{"compound": "ZnCuPt2Sc2", "space_group": "Ibam, no. 72", "method": "r²SCAN", "DOS(EF) [per eV per atom]": 0.51}